Simulation summary

BiSbTe$_4$ (space group Pmn2$_1$, no. 31) / r²SCAN+rVV10 / average DOS within approximately ±0.4 eV of the Fermi level 0.651 states/eV per atom
HfZrGeO$_6$ (space group P3m1, no. 156) / SCAN (remark: doubtful: it includes the strain energy of another functional's geometry) / ΔE$_f$ -2.89 eV per atom
cubic CdIn$_2$S$_4$, at the lattice parameters of MgIn$_2$S$_4$ / PBE / calculated minimum vertical band gap 1.683 eV [measured: unstrained CdIn2S4 (spinel, Fd-3m): smallest direct gap 2.62 eV (300 K, allowed transition, optical)]
Al$_4$Br$_7$ (space group R$\bar{3}$m, no. 166) / PBEsol / ΔE$_f$ -0.79 eV per atom